{"compound": "Co4Be3B", "space_group": "P4/mmm, No. 123", "system": "(103) surface", "method": "PBEsol", "surface energy [J/m²]": 3.05}
{"compound": "chalcopyrite GaSb0.5As0.5", "system": "(211) surface", "method": "r2SCAN", "surface energy [J/m²]": 0.68}
{"compound": "Ta5Sb4", "space_group": "I4/m, No. 87", "system": "(210) surface", "method": "r2SCAN", "remark": "perhaps lowered by a distortion", "surface energy [J/m²]": 0.98}
{"compound": "HgGaSbTe", "space_group": "I2_12_12_1, No. 24", "system": "(012) surface", "method": "r2SCAN", "surface energy [J/m²]": 0.30}
{"compound": "YAg4Al2", "space_group": "I4/mmm, No. 139", "system": "(100) surface", "method": "r2SCAN", "surface energy [J/m²]": 1.23}
{"compound": "HgGa4Sb4Te", "space_group": "Cm, No. 8", "system": "(001) surface", "method": "r²SCAN+rVV10", "surface energy [J/m²]": 0.56}
{"compound": "TbGa3", "space_group": "P6_3/mmc, No. 194", "system": "(20-21) surface", "method": "r2SCAN", "surface energy [J/m²]": 1.07}
{"compound": "BaNd2ZnS5", "space_group": "I4/mcm, No. 140", "system": "(112) surface", "method": "r2SCAN", "surface energy [J/m²]": 0.62}
{"compound": "Cu2HgSiSeS3", "space_group": "Cm, No. 8", "system": "(001) surface", "method": "r2SCAN", "remark": "may be polar", "surface energy [J/m²]": 0.86}
{"compound": "HfBeBi", "space_group": "Cmcm", "system": "(010) surface", "method": "r²SCAN+rVV10", "surface energy [J/m²]": 0.24}
{"compound": "MoSeS (molybdenum sulfide selenide)", "space_group": "R3m, No. 160", "system": "(01-18) surface", "method": "r²SCAN+D4", "remark": "may be polar", "surface energy [J/m²]": 0.88}
{"compound": "Gd3ZnAlS7", "space_group": "P63", "system": "(20-21) surface", "method": "r2SCAN", "surface energy [J/m²]": 0.69}
{"compound": "La2NiPtO6", "space_group": "P21/c", "system": "(011) surface", "method": "r2SCAN", "remark": "may be polar", "surface energy [J/m²]": 1.72}
{"compound": "Ba3Al3Si2", "space_group": "Cmcm, No. 63", "system": "(010) surface", "method": "r2SCAN", "surface energy [J/m²]": 0.56}
{"compound": "Sr2MgUO6", "space_group": "P2_1/c, No. 14", "system": "(001) surface", "method": "r2SCAN", "surface energy [J/m²]": 1.11}
{"compound": "Y4ZrN5", "space_group": "C2/m, No. 12", "system": "(31-2) surface", "method": "r2SCAN", "surface energy [J/m²]": 1.21}